BaSr2IrO6 in C2/m was studied in DFT-HSE06 (remark: doubtful: two programs disagree under PBEsol), where its energy of mixing from Ba3IrO6 and Sr3IrO6 in the C2/m structure equals 55.80 meV/atom.